Computed values

At the DFT-PBEsol level, the neutral point defect Va_Co (next to 6 Ga and 3 Hf) in Hf3Co2Ga4 (P3, #143) (27-atom cell, chemical potentials of the pure elements) shows an energy of formation of 1.6 eV.

According to MACE-MPA-0 (machine-learned potential), a neutral Zr vacancy (site 2 of 2) in Zr4C2SbS (P-6m2) (32-atom cell, from the pure elements) has an energy of formation of 3.8 eV.

At the DFT-r2SCAN level, the neutral point defect Zr_Co in Zr3Co2In3 (P31m, #157) (24-atom cell, chemical potentials of the pure elements) shows an energy of formation of 2.3 eV.

According to BEEF-vdW, the neutral point defect Hg_Tl in Tl2Hg3Se4 (C2/c, #15) (36-atom cell, chemical potentials of the pure elements) (remark: doubtful: it includes the strain energy of another functional's geometry) has an energy of formation of 1.4 eV.

According to GAM, a neutral P-on-As antisite in InB3P2As2 (Amm2) (72-atom cell, from the pure elements) (remark: doubtful: it includes the strain energy of another functional's geometry) has an energy of formation of -0.6 eV.

At the DFT-HSE06 level, the neutral point defect Va_Ge (site 1 of 3) in Ir5Ge7 (I4mm, #107) (Ge-rich environment, 36 atoms per supercell) (remark: doubtful: it includes the strain energy of another functional's geometry) shows an energy of formation of 2.5 eV.

According to PET-OMAD-S (machine-learned potential), the neutral point defect Va_Cu (next to 3 Ag and 9 Cu) in Ag4Cu3 (R-3m, #166) (Cu-rich environment, 28 atoms per supercell) has an energy of formation of 1.0 eV.

According to DFT-PBEsol, the neutral point defect Va_Nb (site 2 of 4) in Nb2CN (P3m1, #156) (32-atom cell, chemical potentials of the pure elements) has an energy of formation of 3.3 eV.